DFT results

1. Ta2Mo3 in I4/mmm: optB86b-vdW formation energy -0.2 eV per atom
2. Zr6Cu7Zn16 in Fm-3m: r²SCAN formation energy -0.3 eV per atom